With DFT (r2SCAN), we obtain for the (001) surface of TiAu2Zn2 [#63] (4.3 Å thick) a work function of 4.5 eV. With hybrid DFT (HSE06), we obtain for the (10-10) surface of Ca6PdBi2 [P-62m] (21.7 Å film) (remark: doubtful: it includes the strain energy of another functional's geometry) a surface energy of 0.5 J/m². With r2SCAN+rVV10, we obtain for WTiO4 [#4] a volume of 10 Å³ per atom. Calculations on Pb2CdSn2S5 [#166] with DFT-LDA (remark: doubtful: it includes the strain energy of another functional's geometry) yield a formation energy of -0.5 eV per atom. With r2SCAN+SOC, we obtain for Mg5Au4Ge [P4/mmm] (remark: doubtful: it includes the strain energy of another functional's geometry) a formation energy of -0.5 eV per atom. Calculations on the (11-20) surface of millerite (NiS) [R3m] (14.1 Å film) with DFT (r2SCAN) yield a mean distance to the nearest neighbour of 2.208 Å, a distance between the film's outermost nuclei of 12.95 Å and a shortest distance between two atoms of 2.166 Å. With DFT (r2SCAN), we obtain for substitutional Ni on the Zn site (next to 6 La and 3 Mg) in MgLaZn [#157] (sublattice concentration 1/9) a lattice constant a of 7.479 Å, a lattice constant c of 4.622 Å, a mean distance from the doped site to its 9 nearest neighbours of 3.035 Å and a change in volume per atom of -1.454 %. With DFT (r2SCAN), we obtain for Cs4Au4I7Br5 [#35] a formation energy of -1.1 eV per atom. With r2SCAN+SOC, we obtain for the (110) surface of Pd4In3Al [P4/mmm] (11.1 Å film) (remark: doubtful: it includes the strain energy of another functional's geometry) a surface energy of 1.0 J/m². Calculations on the (100) surface of YAg8 [#139] (8.8 Å thick) with DFT (r2SCAN) (remark: doubtful) yield a density of states within about 0.2 eV of the Fermi level of 0.480 states/eV per atom. Calculations on CrNi14Ga [#123] with r2SCAN+rVV10 yield a density of states within about 0.4 eV of the Fermi level of 1.105 states/eV per atom, a spin polarisation near the Fermi level of -43.81 % and a largest spin moment on one atom of 2.639 μB. With r2SCAN+rVV10, we obtain for a neutral Zn vacancy defect (site 1 of 2) in Cd2HgZn2S5 [#8] (relative to the pure elements, supercell of 30 atoms) a formation energy of 4.4 eV.